Computed values

[optB88-vdW//rev-vdW-DF2] C(CHCH3)CHCHCHCH ring adsorbed on Ni(111) (remark: the same calculation in rev-vdW-DF2 missed its lab check): ΔE_ads (negative for stable adsorption) = -2.71 eV, formation energy referenced to gas-phase CH4 and H2 = 5.51 eV
[scalar-relativistic r2SCAN] isolated neutral Fe–Pb diatomic system, lowest electronic state found, spin-unrestricted: ⟨S**2⟩ at r = 1.4 Å = 2.57, ⟨S**2⟩ at r = 1.5 Å = 2.49, ⟨S**2⟩ at r = 1.6 Å = 2.48, ⟨S**2⟩ at r = 1.8 Å = 2.62, ⟨S**2⟩ at r = 2 Å = 2.94, ⟨S**2⟩ at r = 2.2 Å = 3.19
[r²SCAN] monoclinic hafnium oxide (P21/c, monoclinic), decohesion between adjacent (001) planes, baddeleyite structure, axes a < b < c, β = 100°, cut between atomic planes 0.21 Å apart, with O outermost on both sides: decohesion stress at 1.05 Å opening without atomic relaxation = 25.3 GPa, decohesion stress at 1.4 Å opening without atomic relaxation = 16.1 GPa, decohesion stress at 1.9 Å opening without atomic relaxation = 7.78 GPa, decohesion stress at 2.6 Å opening without atomic relaxation = 2.75 GPa, decohesion stress at 3.6 Å opening without atomic relaxation = 0.63 GPa
[r2SCAN on r2SCAN+rVV10 geometries] vitreous Si4O5N2, reaction Si-N + HF → Si-F + H-N of one molecule with one Si-N bond, at one 1.62 Å bond picked for a low transition state, with the attacked Si bonded to 3 N and 1 O, and the leaving N to 2 Si at an angle of 142° to the bond (remark: not checked against measurements; a learned potential made the glass): pre-reaction complex (PRC) formation energy from the free gas molecule and the empty glass host = -0.42 eV